Pm-3m LuPd(111) on Fm-3m Pd(111) by r2SCAN+rVV10 -> work of separation W$_{sep}$ 3.79 J m⁻², shortest interfacial contact distance 2.42 Å, work function difference (LuPd minus Pd) -2.56 eV
SrHCl(001)/InP(110), coincidence cell 2 by r2SCAN+rVV10 with HSE06 band edges -> valence band lineup (SrHCl measured from InP) -1.86 eV, conduction band lineup (SrHCl measured from InP) 1.80 eV
Bi(0001)/BaO(001) (rock salt structure) by r2SCAN+rVV10 -> interfacial distance 2.79 Å
ZrSiO$_{4}$(100)/NaErS$_{2}$(0001) by r2SCAN+rVV10 with HSE06 band edges (remark: 4f levels left out) -> valence band lineup (ZrSiO$_{4}$ measured from NaErS$_{2}$) -4.81 eV, conduction band lineup (ZrSiO$_{4}$ measured from NaErS$_{2}$) -1.46 eV